Simulation summary

Formula	System	Method	Remark	Result
indium gallium oxide (amorphous, 1 In per 2 Ga)	O atom (bonded to 1 In and 2 Ga at 1.85 to 2.10 Å), quenched, defect-free, sample ID 6	HSE06 on r²SCAN geometries	such values missed their lab check; a learned potential made the glass	¹⁷O NMR quadrupolar coupling parameter C_Q 4.20 MHz
amorphous In-Ga-Zn oxide (In:Ga:Zn = 1:4:1)	O atom (bonded to 3 Ga; 2.96 Å from the defect) at interstitial H (charge +1; as a hydroxyl; nearest metals Ga at 2.4 Å, In at 2.7 Å, Ga at 3.0 Å, Zn at 3.1 Å and Ga at 3.4 Å)	r2SCAN	such values missed their lab check; a learned potential made the glass	¹⁷O NMR quadrupolar coupling parameter C_Q 4.33 MHz; ηQ 0.54
gallium zinc oxide (amorphous, 1 Ga per 2 Zn)	O atom (bonded to 1 Ga and 2 Zn; 3.43 Å from the defect) at interstitial H (charge -1; as H on metal; nearest metals Zn at 1.7 Å, Ga at 1.8 Å, Ga at 2.7 Å, Zn at 2.8 Å and Zn at 3.0 Å)	HSE06 on r²SCAN geometries	such values missed their lab check; a learned potential made the glass; usually not the lowest form at this charge; includes a lasting rearrangement of the glass; the sign means little, as η is near 1	¹⁷O NMR quadrupolar coupling parameter C_Q 2.94 MHz
indium gallium oxide (amorphous, 1 In per 5 Ga)	O atom (bonded to 3 Ga; 3.27 Å from the defect) at interstitial H (charge +1; as a hydroxyl; nearest metals Ga at 2.4 Å, Ga at 2.5 Å, Ga at 2.7 Å, Ga at 2.7 Å and In at 3.5 Å)	HSE06 on r²SCAN geometries	such values missed their lab check; a learned potential made the glass; includes a lasting rearrangement of the glass	¹⁷O NMR quadrupolar coupling parameter C_Q 5.06 MHz
amorphous Ga2O3	O atom (bonded to 3 Ga at 1.80 to 1.90 Å), defect-free, quenched sample 5	HSE06 on r²SCAN geometries	such values missed their lab check; a learned potential made the glass	¹⁷O NMR quadrupolar coupling parameter C_Q 4.25 MHz
amorphous oxide with a metal composition of In:Ga:Zn = 10:1:1	O atom (bonded to 4 In at 2.11 to 2.39 Å), quenched, defect-free, sample ID 5	r2SCAN	such values missed their lab check; a learned potential made the glass	¹⁷O NMR quadrupolar coupling parameter C_Q 4.14 MHz; ηQ 0.34
amorphous In-Ga-Zn oxide (In:Ga:Zn = 1:3:2)	O atom (bonded to 1 Ga and 2 Zn; 3.33 Å from the defect) at an O vacancy with one H 2.1 Å away (charge -1; as H on metal; the missing O was bonded to 1 In, 1 Ga and 1 Zn; the metals nearest to the vacant site are Zn at 1.5 Å, Ga at 1.6 Å, In at 2.4 Å, Ga at 3.1 Å and Zn at 3.3 Å)	HSE06 on r²SCAN geometries	such values missed their lab check; a learned potential made the glass; the structure isn't a minimum in HSE06; metals trap two of the electrons, and in HSE06 such forms are almost never as stable as charge +1	¹⁷O NMR quadrupolar coupling parameter C_Q 5.67 MHz
indium gallium oxide (amorphous, 2 In per 1 Ga)	O atom (bonded to 2 In and 1 Ga at 1.86 to 2.13 Å), quenched, defect-free, sample ID 4	HSE06 on r²SCAN geometries	such values missed their lab check; a learned potential made the glass	¹⁷O NMR quadrupolar coupling parameter C_Q 5.54 MHz
indium zinc oxide (amorphous, 1 In per 2 Zn)	O atom (bonded to 4 In at 2.15 to 2.30 Å), quenched, defect-free, sample ID 4	r2SCAN	such values missed their lab check; a learned potential made the glass; the sign means little, as η is near 1	¹⁷O NMR quadrupolar coupling parameter C_Q -1.95 MHz; ηQ 0.94
gallium zinc oxide (amorphous, 1 Ga per 1 Zn)	O atom (bonded to 1 Ga and 2 Zn at 1.81 to 1.91 Å), quenched, defect-free, sample ID 7	r2SCAN	such values missed their lab check; a learned potential made the glass	¹⁷O NMR quadrupolar coupling parameter C_Q 4.77 MHz; ηQ 0.62
amorphous In-Ga-Zn oxide (In:Ga:Zn = 3:2:1)	O atom (bonded to 2 In and 2 Ga; 2.72 Å from the defect) at an O vacancy (charge 0; the missing O was bonded to 1 In, 1 Ga and 2 Zn; nearest metals In at 1.7 Å, Zn at 1.9 Å, Zn at 2.2 Å, Ga at 2.6 Å and In at 3.6 Å)	HSE06 on r²SCAN geometries	such values missed their lab check; a learned potential made the glass; includes a lasting rearrangement of the glass; the sign means little, as η is near 1	¹⁷O NMR quadrupolar coupling parameter C_Q -4.13 MHz
indium zinc oxide (amorphous, 2 In per 1 Zn)	O atom (bonded to 4 In; 3.28 Å from the defect) at an O vacancy with one H 3.7 Å away (charge -1; as H on metal; the missing O was bonded to 1 In and 2 Zn; the metals nearest to the vacant site are Zn at 1.7 Å, In at 1.8 Å, Zn at 1.8 Å, Zn at 3.0 Å and In at 3.4 Å)	LAK on r²SCAN geometries	such values missed their lab check; a learned potential made the glass; it may ionize in a larger cell; metals trap two of the electrons, and in HSE06 such forms are almost never as stable as charge +1	¹⁷O NMR quadrupolar coupling parameter C_Q -2.19 MHz
amorphous oxide with a metal composition of In:Ga:Zn = 5:1:3	O atom (bonded to 1 In and 3 Zn; 3.05 Å from the defect) at an O vacancy holding one H (charge -1; as H on metal; the missing O was bonded to 2 In, 1 Ga and 1 Zn; nearest metals Ga at 1.8 Å, In at 2.1 Å, In at 2.2 Å, Zn at 2.2 Å and In at 3.5 Å)	LAK on r²SCAN geometries	such values missed their lab check; a learned potential made the glass; it may ionize in a larger cell; metals trap two of the electrons, and in HSE06 such forms are almost never as stable as charge +1; the sign means little, as η is near 1	¹⁷O NMR quadrupolar coupling parameter C_Q -2.12 MHz
melt-quenched amorphous InGaZnO4 (quench rate 3 K/ps)	O atom (bonded to 2 In, 1 Ga and 1 Zn at 1.85 to 2.30 Å), quenched, defect-free, sample ID 6	r2SCAN	such values missed their lab check; a learned potential made the glass	¹⁷O NMR quadrupolar coupling parameter C_Q 1.85 MHz; ηQ 0.54
amorphous oxide with a metal composition of In:Ga:Zn = 2:1:2	O atom (bonded to 3 In and 1 Zn at 2.06 to 2.23 Å), quenched, defect-free, sample ID 5	r2SCAN	such values missed their lab check; a learned potential made the glass	¹⁷O NMR quadrupolar coupling parameter C_Q -3.75 MHz; ηQ 0.60
amorphous In-Ga-Zn oxide (In:Ga:Zn = 4:1:1)	O atom (bonded to 3 In and 1 Ga; 2.87 Å from the defect) at an O vacancy holding one H (charge +1; as H on metal; the missing O was bonded to 2 In, 1 Ga and 1 Zn; nearest metals Ga at 1.9 Å, In at 2.3 Å, Zn at 2.5 Å, In at 2.7 Å and In at 3.9 Å)	r2SCAN	such values missed their lab check; a learned potential made the glass	¹⁷O NMR quadrupolar coupling parameter C_Q -5.60 MHz; ηQ 0.56